According to r2SCAN, orthorhombic Au4ScSi2 [Cmmm] has a DOS(EF) (with SOC) of 0.30 per eV per atom.
According to r2SCAN, monoclinic Zn2Au6Cu [C2/m] has a DOS(EF) (with SOC) of 0.25 per eV per atom.
According to r2SCAN, monoclinic Cu3HfSi2 [C2/m] has a DOS(EF) (with SOC) of 0.24 per eV per atom and a cohesive energy Ec including the spin-orbit interaction of 4.82 eV atom⁻¹.
According to r2SCAN, orthorhombic Cu2GeTeSe2 [Imm2] has a DOS(EF) (with SOC) of 0.03 per eV per atom.
According to r2SCAN, Sc4AsTe3 [I4/mmm] has a DOS(EF) (with SOC) of 0.49 per eV per atom.
At the r2SCAN level, monoclinic Zn2PtPd8 [C2/m] shows a DOS(EF) (with SOC) of 1.07 per eV per atom.
According to r2SCAN, hexagonal Os3LuB2 [P6/mmm] has a DOS(EF) (with SOC) of 0.48 per eV per atom and a cohesive energy Ec including the spin-orbit interaction of 7.02 eV atom⁻¹.
According to r2SCAN, cubic Co7Mg4Sb6 [Im-3m] has a DOS(EF) (with SOC) of 0.25 per eV per atom.
At the r2SCAN level, orthorhombic AlPdAu2 [Fmmm] shows a DOS(EF) (with SOC) of 0.31 per eV per atom.
According to r2SCAN, tetragonal IrRh2Cr [P4/mmm] has a DOS(EF) (with SOC) of 0.92 per eV per atom and a cohesive energy Ec including the spin-orbit interaction of 5.28 eV atom⁻¹.
According to r2SCAN, Y4IrSi3 [Pmm2] has a DOS(EF) (with SOC) of 0.60 per eV per atom and a cohesive energy Ec including the spin-orbit interaction of 5.48 eV atom⁻¹.
According to r2SCAN+rVV10, InSb-IV [Cmcm] has a DOS(EF) (with SOC) of 0.33 per eV per atom.
At the r2SCAN level, cubic Laves phase Pt2Nd shows a DOS(EF) (with SOC) of 0.26 per eV per atom.
At the r2SCAN level, La8Si5Bi [I-4] shows a DOS(EF) (with SOC) of 0.62 per eV per atom.
At the r2SCAN level, tetragonal Mn2TaTi3 [P4/mmm] shows a DOS(EF) (with SOC) of 0.91 per eV per atom and a cohesive energy Ec including the spin-orbit interaction of 4.69 eV atom⁻¹.
At the r2SCAN level, monoclinic Ga2MnHf2 [C2/m] shows a DOS(EF) (with SOC) of 0.58 per eV per atom.
According to r2SCAN, tetragonal Pt3RhSc4 [P4/mmm] has a DOS(EF) (with SOC) of 0.53 per eV per atom and a cohesive energy Ec including the spin-orbit interaction of 5.81 eV atom⁻¹.
According to r2SCAN, monoclinic Ir2Rh3V4 [C2/m] has a DOS(EF) (with SOC) of 0.79 per eV per atom and a cohesive energy Ec including the spin-orbit interaction of 5.68 eV atom⁻¹.
At the r2SCAN+rVV10 level, rhombohedral Mg6Sb5 [R-3c] shows a DOS(EF) (with SOC) of 0.53 per eV per atom.
At the r2SCAN level, WNi6Rh2 [C2/m] shows a DOS(EF) (with SOC) of 0.92 per eV per atom and a cohesive energy Ec including the spin-orbit interaction of 5.09 eV atom⁻¹.
According to r2SCAN+rVV10, rhombohedral AmFrS2 [R-3m] has a DOS(EF) (with SOC) of 0.59 per eV per atom.
According to r2SCAN, orthorhombic Al4AuNiY2 [Amm2] has a DOS(EF) (with SOC) of 0.22 per eV per atom.
At the r2SCAN level, orthorhombic Ga5Pt3La [Pnma] shows a DOS(EF) (with SOC) of 0.34 per eV per atom.
According to r2SCAN, CsCl-type CdAu has a DOS(EF) (with SOC) of 0.25 per eV per atom.
At the r2SCAN level, hexagonal SnHf3N2 [P6_3/mmc] shows a DOS(EF) (with SOC) of 0.25 per eV per atom.
At the r2SCAN level, monoclinic Pt2BaAs2 [C2/m] shows a DOS(EF) (with SOC) of 0.54 per eV per atom.
According to r2SCAN, cubic AlPtSc4 [F-43m] has a DOS(EF) (with SOC) of 0.89 per eV per atom and a cohesive energy Ec including the spin-orbit interaction of 4.83 eV atom⁻¹.
At the r2SCAN level, Pd8BiTe2 [C2/m] shows a DOS(EF) (with SOC) of 0.42 per eV per atom.
At the r2SCAN level, Hf4C2S [R-3m] shows a DOS(EF) (with SOC) of 0.27 per eV per atom and a cohesive energy Ec including the spin-orbit interaction of 7.18 eV atom⁻¹.
According to r2SCAN+rVV10, monoclinic Y5Te6 [C2/m] has a DOS(EF) (with SOC) of 0.44 per eV per atom.
According to r2SCAN, orthorhombic SnNi2Mg2 [Immm] has a DOS(EF) (with SOC) of 0.42 per eV per atom.
According to r2SCAN, orthorhombic In3Pt [Pnma] has a DOS(EF) (with SOC) of 0.29 per eV per atom.